DFT results

At the HSEsol level, a sheet of Bi2Te3 (two layers, turned 180°, Te over a deeper Te) (remark: doubtful) shows a conduction band minimum below the vacuum level of 4.37 eV.
At the rev-vdW-DF2 level, ordered GeS₀.₇₅SeTe₀.₂₅ (P3m1) shows an atomic volume of 22.3 Å^3/atom.